First-principles data

Within rev-vdW-DF2, the reaction Ir(EtCp)(cod)* → Ir(cod)* + (EtCp)* on Ir(111) precovered with 5.6 CO per nm² (1.61 nm² cell, cod: 1,5-cyclooctadiene) (remark: this method missed its lab check on clean surfaces' barriers; the barrier may be too high, as the path starts above the reactants' lowest state; any barrier to entering the layer is left out; DFT didn't follow the whole path) is found to have an energy of the transition state relative to the gas-phase reactant of -0.16 eV. Within RPBE, a •Si≡O_3 centre near the Si(001)/SiO2 interface (model 2) (2.6 Å into the amorphous SiO2 from interface 1, total charge 0, reaction: Si-H + H2S → Si-SH + H2) (remark: one path at one site in one model; not checked against measurements) is found to have a forward barrier of 2.61 eV, a reverse barrier of 2.15 eV and a reaction energy (final less initial state) of 0.46 eV. Within r²SCAN, the recoil ejection of Br from the surface of amorphous HfO2 slab, bare before 7.5 HBr per nm² were added (kick along the outward normal to the Br atom, which has no covalent bonds to the surface and lies 2.23 Å below the highest atom, 1.19 nm² cell at 0 K) (remark: a learned potential made the glass) is found to have a Br-H distance at its nearest contact with the surface (before the kick) of 2.21 Å and a Bader charge of the kicked Br (before the kick) of -0.70 e. Within optB88-vdW//rev-vdW-DF2, the reaction Ru(cymene)(chd)* → Ru(cyclo[CH2CHCHCHCHCH])(cymene)* + H* on Ru(0001) precovered with 5.0 O per nm² (1.59 nm² cell, chd: 1,3-cyclohexadiene, cymene: p-cymene) (remark: the same calculation in rev-vdW-DF2 missed its lab check on clean surfaces' barriers; any barrier to entering the layer is left out) is found to have an energy of the transition state relative to the gas-phase reactant of -0.69 eV. Ag_Zn–F_O in wurtzite ZnO [P63mc, #186] (charge +1, spin 1/2, about Cs symmetry, nucleus: Ag with 3 O at 2.05 to 2.14 Å, part of the defect and with the most spin) was studied in DD-PBE0 on HSE06 geometries (remark: transition-metal guests' couplings missed their lab check; the orbital term is left out, and may be large), where its isotropic ¹⁰⁷Ag hyperfine coupling a equals 75.5 MHz and its axial ¹⁰⁷Ag hyperfine coupling b (A∥ = a + 2b) equals 27.7 MHz. the reaction Co(CH2CCH2)(CO)* → Co(CO)* + CH2CCH2* on Co(0001) was studied in r2SCAN+rVV10//rev-vdW-DF2 (remark: this method puts whole depositions too far uphill; a ligand is bound by another atom than usual; the program warned about an electronic state), where its reaction energy (each species adsorbed separately) equals 0.65 eV. Within rev-vdW-DF2, the band of the antisymmetric Si-N stretch of NH bonded to two Si (3 modes per cell) at the reacting site before the step N-H* + HfI4 → N-HfI3* + HI on β-Si3N4(0001) (NH2: 6.0 nm⁻², NH: 6.0 nm⁻²) (1.5 nm² cell) is found to have a mean length of the stretching bonds of 1.718 Å. Within harmonic transition-state theory on r2SCAN+rVV10//rev-vdW-DF2, the reaction Rh(C2H4)2(acac)* → Rh(CH3C(O)CHC(CH2)O)(C2H4)2* + H* on Rh(111) precovered with 10.2 H per nm² (1.57 nm² cell, acac: acetylacetonate) (remark: the same calculation in rev-vdW-DF2 missed its lab check on clean surfaces' barriers; any barrier to entering the layer is left out; the slab's lower magnetic state isn't used; may be too fast, as any rise to the separated fragments isn't counted) is found to have a log10 of the reaction probability per collision from the gas (300 °C, if the layer doesn't block it) of 0.0. the aqueous equilibrium [Sn(C2H4NO2)(H2O)2]⁺ ⇌ [Sn(C2H4NO2)(OH)(H2O)] + H⁺ (ligand, in any protonation state: glycinate) was studied in r2SCAN-D4/SMD//B3LYP-D4 with 12 explicit outer waters (remark: the same calculation in ωB97M-V/SMD missed its lab check; the method's mean absolute error on like measurements is 2.6 log units), where its pKa at 25 °C equals 1.2. Si-terminated HfSi(210) (lattice constants b < c < a) with adsorbed CH2CCHC was studied in r2SCAN+rVV10//rev-vdW-DF2 (remark: the same calculation in rev-vdW-DF2 missed its lab check), where its formation energy (against CH4(g) and H2(g)) equals 4.80 eV. Within HSE06-D3(BJ)//r2SCAN+rVV10, the reaction Ge-O-H* + Ti(OMe)4 → Ge-O-Ti(OMe)3* + MeOH (next cycle's ligand exchange; following O-H* + GeCl4 → O-GeCl3* + HCl and then O-GeCl3* + H2O → O-GeCl2(OH)* + HCl and then O-GeCl2(OH)* + H2O → O-GeCl(OH)2* + HCl and then O-GeCl(OH)2* + H2O → O-Ge(OH)3* + HCl; the grafted Ge is bonded to one O of the surface) on (101)-oriented alpha-cristobalite SiO2 with a silanol number of 4.9 OH/nm2 (all single silanols) (1.63 nm² cell) is found to have a computed gap of the thin slab with its surface states (before the step) of 7.57 eV, a highest occupied level of the slab (before the step, relative to vacuum) of -9.00 eV, a lowest unoccupied level of the slab (before the step, relative to vacuum) of -1.44 eV, a computed gap of the thin slab with its surface states (at the transition state) of 5.72 eV, a computed gap of the thin slab with its surface states (after the step, with any gaseous product gone) of 6.01 eV and a highest occupied level of the slab (after the step, with any gaseous product gone, relative to vacuum) of -7.78 eV. Within harmonic transition-state theory on RPBE//rev-vdW-DF2, the reaction SiCl4* → SiCl3* + Cl* on Co/Si-terminated CoSi(100) precovered with 3.4 PF3 per nm² (1.17 nm² cell) (remark: any barrier to entering the layer is left out; DFT didn't follow the whole path; may be too fast, as any rise to the separated fragments isn't counted) is found to have a log10 of the reaction probability per collision from the gas (300 °C, if the layer doesn't block it) of -18.7.